DFT results

With r2SCAN meta-GGA, we obtain for V₂PdPt₅ in Pbam, orthorhombic a states at Fermi level with spin-orbit coupling of 0.89 per eV per atom.